Crystal; Symmetry; System; Functional; Remark; Result; experiment
lithium niobate-type zinc metagermanate; -; -; r²SCAN; -; "lattice parameter along the a axis 5.026 angstrom; c lattice constant 13.07 angstrom"; -
Sn2Ge5Si; Pm, monoclinic; -; LDA; -; density of electronic states g(E) within roughly 0.4 eV on either side of the Fermi level 0.064 states/eV per atom; -
Li2BaSrSb2; P-3m1, trigonal; (11-20) slab, 12.1 Å film; HSE; -; electron affinity (EA) 2.3 eV; -
Y3C2; R-3m, rhombohedral; (11-20) slab, 7.2 Å film; r2SCAN+SOC; -; density of electronic states g(E) within roughly 0.2 eV on either side of the Fermi level 0.341 states/eV per atom; -
HfTi2SiO8; Cmm2; V substituting for Ti (site 2 of 2), 1 in 4; r2SCAN+rVV10; -; substitution energy 2.2 eV; -
WNi2Cu; P4/mmm; (110) surface, 5.6 Å film; r2SCAN+rVV10; -; E_vac − EF 4.8 eV; -
NiHfAs2; -; (100) film, about 10 Å thick (on the ordered crystal's own axes), with P for the outermost As; GGA-PBEsol; -; density of electronic states g(E) within roughly 0.2 eV on either side of the Fermi level 0.752 states/eV per atom; -
PbS2; -; (010) film, about 10 Å thick, with Sn for the outermost Pb; LDA; -; IP 4.6 eV; -
Li2NbF6; P-31m, trigonal; (10-10) slab, 12.8 Å film; PET-MAD-S 1.6 (machine-learned potential); -; surface energy 0.4 J/m^2; -
MgZrCo; Cmcm, orthorhombic; (001) slab, 11.9 Å film; rVV10; -; density of electronic states g(E) within roughly 0.2 eV on either side of the Fermi level 0.890 states/eV per atom; -
AgCu3Zn4; P4/mmm, tetragonal; cadmium-on-copper substitution (site 3 of 3), 1 in 12; HSE; doubtful: it includes the strain energy of another functional's geometry; substitution energy 0.7 eV; -
Sc3FeC4; Immm, orthorhombic; (010) slab, 10.8 Å film; HSE; -; magnetic moment 0.3 μ_B/atom; -
Sr2Bi2O2Te3; C2/m, monoclinic; -; MACE-MPA-0+D3(BJ) (machine-learned potential); -; "G_VRH 19.00 GPa; Hill Young's modulus EH 48.33 GPa; polycrystalline Poisson's ratio ν (Hill average) 0.272; aggregate compressional wave velocity VP 2.995 km s⁻¹; speed of sound (shear waves, polycrystal) 1.677 km s⁻¹; θD from the mean sound velocity 184.0 K"; -
Sc6Ge2PTe3; C2/m; (010) surface, 17.7 Å film; HISS; -; theoretical electronic band gap 0.0 eV; -
tantalum diselenide; R-3m, rhombohedral; -; r2SCAN+D3(BJ); -; "lattice parameter along the a axis 3.481 angstrom; c lattice constant 19.25 angstrom; ρ 8.356 g cm⁻³; mean nearest-neighbor separation 2.590 angstrom; mean interatomic distance between selenium and its 3 nearest neighbouring atoms 2.590 angstrom"; a = 3.428, c = 19.1 Å (3R, phase reported at Ta excess x 0.03-0.25), density 8.593 g/cm³ (CdCl2 type, powder, X-ray density)
Ti2AlC MAX phase; -; chromium-on-titanium substitution, 1 in 16; HSE; -; substitution energy 2.6 eV; -
Zr14ReTe12; I4/m; -; TM; -; density of electronic states g(E) within roughly 0.4 eV on either side of the Fermi level 0.625 states/eV per atom; -
CaAg4ZnGa2; R-3m; -; GGA-PBEsol; without LO-TO splitting; highest phonon wavenumber at q = 0 (without LO–TO splitting) 209 cm-1; -
La6In2C; Fm-3m, cubic; zinc-on-indium substitution, 1 in 8; HSE; -; density of electronic states g(E) within roughly 0.4 eV on either side of the Fermi level 0.810 states/eV per atom; -
SnSb2Te4; R-3m, rhombohedral; aluminum-on-tin substitution, 1 in 4; HSE; doubtful: it includes the strain energy of another functional's geometry; substitution energy 0.3 eV; -
Ti2TaAl3; Cmmm, orthorhombic; neutral aluminum vacancy defect (next to 4 Al, 4 Ta and 4 Ti), 36-atom cell; GGA-PBEsol; -; density of electronic states g(E) within roughly 0.4 eV on either side of the Fermi level 0.716 states/eV per atom; -
C11b Cr2Al; I4/mmm, tetragonal; zirconium-on-chromium substitution, 1 in 18; HSE; doubtful: it includes the strain energy of another functional's geometry; substitution energy 0.7 eV; -
BeZn5S3Se3; Cm, monoclinic; bromine-on-sulfur substitution (site 2 of 3), 1 in 9; PET-OMat-S (machine-learned potential); -; substitution energy 0.8 eV; -
RhPt5; -; (100)-oriented film, about 10 Å thick; optB88-vdW; -; theoretical electronic band gap 0.0 eV; -
CaPdPtGe2; I-4m2; -; r²SCAN; -; "lattice parameter along the a axis 4.309 angstrom; c lattice constant 10.13 angstrom"; -
MgCdZnSe3; P3m1; -; r²SCAN; -; "lattice parameter along the a axis 4.176 angstrom; c lattice constant 20.58 angstrom"; -
TaRhCuGa; F-43m, cubic; -; GGA-PBEsol; doubtful: the cell is unstable against strain in DFT; "C11 197.5 GPa; C12 217.2 GPa; C44 79.37 GPa"; -
Ru4Pt; P6_3/mmc, hexagonal; (10-10) slab, 4.7 Å film; HSE; doubtful: it includes the strain energy of another functional's geometry; surface energy 2.7 J/m^2; -
Pt5Cu3; P1; neutral Pt vacancy (site 4 of 5), 24-atom cell; HSE12; -; density of electronic states g(E) within roughly 0.4 eV on either side of the Fermi level 0.475 states/eV per atom; -
Ir2Ni; Pnma, orthorhombic; -; HSE; -; theoretical electronic band gap 0.0 eV; -
YScIrNi; F-43m, cubic; (110) slab, 11.6 Å film; GGA-PBEsol; -; theoretical electronic band gap 0.0 eV; -
PdHg; P213; (001) surface, 13.0 Å film; MS-PBEl; -; density of electronic states g(E) within roughly 0.2 eV on either side of the Fermi level 0.316 states/eV per atom; -